At the HSE level, Al4GeO8 (space group C2/m) shows a theoretical band gap E<sub>g</sub> of 6.0 eV.
According to r2SCAN+rVV10, monoclinic rubidium indium sulfide (RbIn<sub>3</sub>S<sub>5</sub>) (space group P2/m) has a volume of 25 Å3/atom.
At the r²SCAN level, the (102) surface of Zr2Cu (space group I4/mmm) shows a vacuum work function of 3.8 eV.
At the Meep, on r2SCAN+U with the gap of HSE06 level, tetragonal NiIrSbO<sub>6</sub> (space group P4<sub>2</sub>nm) shows a wire grid polarizer contrast ratio at 248 nm of 11.9 dB and a 248 nm transmittance as a wire-grid polarizer of 63 %.
At the r2SCAN+U level, Li2FeSiO4 (space group Pmn21) shows a rigidity modulus of 48 GPa and a Young's modulus of 124 GPa.
At the r²SCAN level, hexagonal scandium gallium antimonide (Sc<sub>10</sub>Ga<sub>3</sub>Sb<sub>3</sub>) (space group P-62m) shows a rigidity modulus of 58 GPa and a Young's modulus of 141 GPa.
At the r2SCAN+rVV10 level, TaSe4 (space group P4/mcc) shows a formation energy of -0.6 eV atom⁻¹.
At the r2SCAN+U level, cubic CuMn<sub>2</sub>O<sub>4</sub> (copper manganite) (space group P4<sub>3</sub>32) shows a formation energy of -1.6 eV atom⁻¹.